First-principles data

With DFT-HSE06, we obtain for the point defect Sn(Ag)[0] in BiSnAg in F-43m, #216 (24-atom cell, from the pure elements) (remark: doubtful: it includes the strain energy of another functional's geometry) a formation energy of 0.4 eV.

With MACE-MPA-0 (machine-learned potential), we obtain for In7Ir2Ca in I4/mmm, #139 a lowest optical phonon at the zone centre (negative if imaginary) of 43.11 cm⁻¹.

With DFT-HSE06, we obtain for ScO2 in C2/m, #12 a volume of 10 Å³ per atom.

With SCAN+rVV10, we obtain for the point defect Ge(N) in Al2NP in P-4m2, #115 (1 in 8) (remark: doubtful: it includes the strain energy of another functional's geometry) a substitution energy of 3.1 eV.